{"formula": "popovite (Cu₅O₁₀As₂)", "xc": "a test of r2SCAN's magnetic order (no splitting calculated)", "mean AM spin splitting at the HSE06 level [eV]": 0.000}
{"formula": "Mn₂OF₂", "sg": "Cc", "xc": "a study of an altermagnet's splitting in HSE06 (with r2SCAN+U's k-mesh correction)", "mean AM spin splitting at the HSE06 level [eV]": 0.100}
{"formula": "palladium trifluoride", "sg": "P4₂nm", "xc": "a test of r2SCAN's magnetic order (no splitting calculated)", "mean AM spin splitting at the HSE06 level [eV]": 0.000}
{"formula": "Co2Ga2Se2S3", "sg": "C2", "xc": "a study of an altermagnet's splitting in HSE06 (with r2SCAN's k-mesh correction)", "mean AM spin splitting at the HSE06 level [eV]": 0.154}
{"formula": "OsSr₂O₅", "sg": "C2/c", "xc": "a study of an altermagnet's splitting in HSE06 (with r2SCAN's k-mesh correction)", "remark": "from a coarse k-mesh", "mean AM spin splitting at the HSE06 level [eV]": 0.021}
{"formula": "RbWBr6", "sg": "C2/c", "xc": "a test of r2SCAN+U+rVV10's magnetic order (no splitting calculated)", "mean AM spin splitting at the HSE06 level [eV]": 0.000}
{"formula": "Fe₂CuNaSe₃S", "sg": "Cm", "xc": "a study of an altermagnet's splitting in HSE06 (with r2SCAN's k-mesh correction)", "remark": "from a coarse k-mesh", "mean AM spin splitting at the HSE06 level [eV]": 0.088}
{"formula": "CoNiF₅", "sg": "C2", "xc": "a study of an altermagnet's splitting in HSE06 (with r2SCAN+U's k-mesh correction)", "mean AM spin splitting at the HSE06 level [eV]": 0.027}
{"formula": "TaMoO4", "sg": "I41md", "xc": "a test of r2SCAN+U's magnetic order (no splitting calculated)", "mean AM spin splitting at the HSE06 level [eV]": 0.000}
{"formula": "iron oxyhydroxide", "sg": "Fdd2", "xc": "a study of an altermagnet's splitting in HSE06 (with r2SCAN+U's k-mesh correction)", "mean AM spin splitting at the HSE06 level [eV]": 0.096}
{"formula": "Mn₃TeS₂", "sg": "Cmcm", "xc": "a study of an altermagnet's splitting in HSE06 (with r2SCAN's k-mesh correction)", "remark": "from a coarse k-mesh", "mean AM spin splitting at the HSE06 level [eV]": 0.253}
{"formula": "Fe₄SiO₉PF", "sg": "P2/m", "xc": "a test of r2SCAN+U's magnetic order (no splitting calculated)", "mean AM spin splitting at the HSE06 level [eV]": 0.000}
{"formula": "bismuth ferrite", "sg": "Ima2", "xc": "a study of an altermagnet's splitting in HSE06 (with r2SCAN+U's k-mesh correction)", "remark": "from a coarse k-mesh", "mean AM spin splitting at the HSE06 level [eV]": 0.065}
{"formula": "eskolaite (chromia)", "xc": "a test of r2SCAN's magnetic order (no splitting calculated)", "mean AM spin splitting at the HSE06 level [eV]": 0.000}
{"formula": "spinel magnesium manganite", "sg": "I4₁/amd", "xc": "a study of an altermagnet's splitting in HSE06 (with r2SCAN+U's k-mesh correction)", "mean AM spin splitting at the HSE06 level [eV]": 0.082}
{"formula": "NiSb2O4", "sg": "P42/mbc", "xc": "a study of an altermagnet's splitting in HSE06 (with r2SCAN+U's k-mesh correction)", "remark": "from a coarse k-mesh", "mean AM spin splitting at the HSE06 level [eV]": 0.030}